Simulation summary

Q: What does HSE06 hybrid DFT give for Ti on Zr's site in monoclinic ZrO2 (P21/c) (charge -1, spin 1/2, about C1 symmetry, nucleus: O with 2 Zr at 2.04 to 2.06 Å and 1 Ti at 2.06 Å, 2.06 Å from the atom with the most spin)?
A: The principal ¹⁷O hyperfine value (smallest in size) is 0.64 MHz, the principal ¹⁷O hyperfine value (middle in size) is 3.71 MHz, the principal ¹⁷O hyperfine value (largest in size) is 4.17 MHz and the core-polarization part of the isotropic ¹⁷O hyperfine coupling is -1.00 MHz.

Task: estimate the HSE06 hybrid DFT result for the (Cuᵢ–Sc(Hf)) defect complex in monoclinic HfO₂ (P2₁/c, #14) (charge -1, spin 1/2, about C1 symmetry, nucleus: O with 1 Cu at 1.94 Å, 2 Hf at 2.09 to 2.13 Å and 1 Sc at 2.14 Å, 1.94 Å from the atom with the most spin) (remark: this charge is never the stable one).
Answer: principal ¹⁷O hyperfine value (smallest in size) -13.3 MHz, principal ¹⁷O hyperfine value (middle in size) -13.7 MHz, principal ¹⁷O hyperfine value (largest in size) -47.0 MHz and core-polarization part of the isotropic ¹⁷O hyperfine coupling 8.98 MHz